First-principles data

| compound | space group | case | theory | volume [Å3/atom] |
|---|---|---|---|---|
| TaPt | Pm-3m | - | DFT-LDA | 16.2 |
| V4ZnC2As | P-6m2 | +1.5% [11-20] uniaxial strain | HSE12s | 11.7 |
| AgTeS2 | Pmn21 | +1% biaxial strain in the (010) plane | GGA-PBEsol | 23.4 |
| La12AlSn3 | P4/mmm | - | BEEF-vdW | 32.3 |